DFT results

Crystal & Theory & Remark & E_m(Ru_Rh–V_Rh) along [310] [eV] & E_m(Ru_Rh–V_Rh) along [-130] [eV] \\
\hline
ruthenium diffusion along the (001) Σ5 twist boundary in fcc Rh & r2SCAN & this method missed its lab check & 0.97 & 0.78 \\